First-principles data

Q: What does r²SCAN+rVV10 give for C₁₈H₁₄Cl₂OTi (P1̄, no. 2)?
A: The mean Bader basin volume (Ti) is 8.6 Å³, the mean Bader basin volume (H) is 6.4 Å³, the mean Bader basin volume (C) is 10.7 Å³, the mean Bader basin volume (O) is 15.1 Å³ and the mean Bader basin volume (Cl) is 34.1 Å³.